Crystal; System; Method; Remark; AIM atomic charge of the reacting As at the TS geometry [e]; AIM atomic charge of the reacting Br at the TS geometry [e]; AIM atomic charge of the reacting H at the TS geometry [e]
bare (110) surface of GaAs; "etch step *Ga + *AsH2 + HBr(g) → *Ga-Br + AsH3(g) (HBr turning AsH2 into AsH3; once the site has reacted with 2 HBr), 1.35 nm² cell"; r2SCAN+rVV10; charges from the smooth valence density; 0.33; -0.38; 0.20